DFT results

Formula	Space group	Functional	Remark	Result
tetragonal Ca$_5$Mg	P4/mmm	LDA	doubtful: it relaxed to a cell whose proportions differ from the given one's by over 8%	DOS within ~0.4 eV of E$_F$ 1.079 states/eV per atom
tetragonal Cd$_2$InBi	P4/mmm	optB88-vdW	-	DOS within ~0.4 eV of E$_F$ 0.474 states/eV per atom
orthorhombic Ti$_2$Ta$_2$Mn	Fmmm	HSE06	-	DOS within ~0.4 eV of E$_F$ 0.614 states/eV per atom
tetragonal NbGeSe	P4/nmm	r²SCAN+D3(BJ)	doubtful: the cells may differ in a second way, such as a distortion that only some of them made, so their differences needn't come from the stated change	DOS within ~0.4 eV of E$_F$ 0.446 states/eV per atom; highest Gamma-point phonon wavenumber of the calculated cell 302.8 cm-1